| Formula | Space group | Functional | Remark | Formation energy [eV per atom] |
|---|---|---|---|---|
| monoclinic Ni3Pt4IrSi4 | Pm | TPSS | doubtful: it includes the strain energy of another functional's geometry | -0.63 |
| CdGaAlSe2TeS | P1 | LDA | doubtful: it includes the strain energy of another functional's geometry | -0.64 |
| Cs2AgAuS2 | P-6m2 | LDA+SOC | - | -0.73 |
| hexagonal AlCoMg2 | P63/mmc | r2SCAN | - | -0.01 |